DFT results

low quartz (SiO2), germanium substitutional on silicon neighboring a fluorine substitutional on oxygen, charge 0, spin 1/2, about C1 symmetry, nucleus: O with 2 Si at 1.62 Å, 3.24 Å from the atom with the most spin by PBEsol on HSE06 geometries => isotropic ¹⁷O hyperfine coupling a -10.3 MHz, axial ¹⁷O hyperfine coupling b (A∥ = a + 2b) -1.94 MHz, quadrupole coupling eQVzz/h of ¹⁷O -5.11 MHz, net spin on the atom (in its Voronoi cell) 0.024 electrons